At the HSE12s level, TiPt3 (space group I4/mmm) (remark: without LO-TO splitting) shows a top optical phonon of 185 cm⁻¹.
At the MACE-MPA-0+D3(BJ) (machine-learned potential) level, TaHfYO6 (space group P4_2nm, no. 102) shows a bulk modulus of 198 GPa.
At the PBEsol level, CaKAs (space group P4/nmm, no. 129) shows a shear modulus (Hill average) of 10.96 GPa, a Young's modulus (Hill average) of 28.45 GPa, an elastic constant C11 of 47.99 GPa, an elastic constant C12 of 3.35 GPa and an elastic constant C13 of 17.62 GPa.
According to HSE06, Al6AsSb5 (space group P3m1, no. 156) has a mean electron mass of 0.16 electron masses.
At the PBEsol level, Ag2ZnSnSe3S (space group Cm) shows a volume of 25 Å³ per atom.
According to PET-OMat-S (machine-learned potential), V3W5 (space group Im-3m) has a shear modulus (Hill average) of 82.13 GPa, a Young's modulus (Hill average) of 222.4 GPa, an elastic constant C11 of 388.1 GPa, an elastic constant C12 of 187.0 GPa, an elastic constant C44 of 71.73 GPa and a Poisson's ratio (Hill average) of 0.354.
According to r2SCAN, K2TiNbO6 (space group Fm-3m) has an energy of formation of -2.7 eV per atom.
At the SOGGA level, Ag3Pd2 (space group C2/m, no. 12) shows a density of states within about 0.2 eV of the Fermi level of 0.312 states/eV per atom.
At the PET-OMat-S (machine-learned potential) level, MoCrSi3C5 (space group R3m, no. 160) shows a volume of 11 Å³ per atom.
At the PBEsol level, MgZnPbSnS4 (space group P2/m) (+1.2% uniaxial strain along [010]) shows an energy relative to the unstrained cell of 0.628 meV/atom and a uniaxial stress, positive in tension of 0.807 GPa.
At the MACE-MPA-0 (machine-learned potential) level, SnAgAu2 (space group P4/mmm, no. 123) shows an energy of formation of -0.1 eV per atom.
According to r²SCAN+SOC, Ga3ZnTi2 (space group R-3m, no. 166) (lattice fixed to that of Zr2ZnGa3) has a density of states within about 0.2 eV of the Fermi level of 0.618 states/eV per atom.